| compound | symmetry | system | method | E_vac − E_VBM [eV] |
|---|---|---|---|---|
| yttrium molybdenum nitride YMoN3 | Pmc2_1 | (010) slab, 11.8-Å-thick slab | r²SCAN | 5.16 |
| Sn5S8Se2 | C2/m | sheet, 1 layer | HSE06+D3(BJ) | 6.76 |
| HfZr2TiS8 | P2 | sheet, 1 layer | mBEEF | 6.87 |
| Hg3S2Te(010) | Cc | 6.5-Å-thick slab | MS-PBEl | 5.26 |